[DFT (r2SCAN)] La2Pt3InSn4 (P-4m2): ε′(633 nm) = 4.2, imaginary relative permittivity (2nk) at 633 nm = 18
[r2SCAN+rVV10] La2PSe (R-3m): ε′(633 nm) = 4.6, imaginary relative permittivity (2nk) at 633 nm = 0.92
[DFT (r2SCAN)] Ta4RuC2 (Cmcm): ε′(633 nm) = 7.1, imaginary relative permittivity (2nk) at 633 nm = 22
[DFT (r2SCAN)] Ti2Mn3Si (P63/mmc): ε′(633 nm) = -0.06, imaginary relative permittivity (2nk) at 633 nm = 26
[DFT (r2SCAN)] YbCo6Ge6 (P6/mmm): ε′(633 nm) = 4.1, imaginary relative permittivity (2nk) at 633 nm = 17
[DFT (r2SCAN)] Ca3RhZn3 (C2/m): ε′(633 nm) = -8.0, imaginary relative permittivity (2nk) at 633 nm = 12
[DFT (r2SCAN)] Sc2NiIr (Fm-3m): ε′(633 nm) = -3.6, imaginary relative permittivity (2nk) at 633 nm = 8.6
[DFT (r2SCAN)] ScTaMn4 (R3m): ε′(633 nm) = 2.1, imaginary relative permittivity (2nk) at 633 nm = 27